Calculated properties

rVV10 predicts that orthorhombic NbV₃Se₈ (No. 44) has an average bond length from V to its 6 closest atoms of 2.542 Å. HSE06 hybrid DFT predicts that orthorhombic HfGeSi₂O₈ (No. 35) has a calculated lowest direct band-gap energy E_dir of 4.703 eV. r2SCAN meta-GGA predicts that Si substituting for Ge in WGe2 (I4/mmm) (1 in 18) has an energy of substitution of -0.53 eV. r2SCAN meta-GGA predicts that hexagonal ordered HfAs₀.₅P₀.₅ (No. 194) has a length of lattice vector a of 3.716 Å and a unit cell dimension c of 12.52 Å.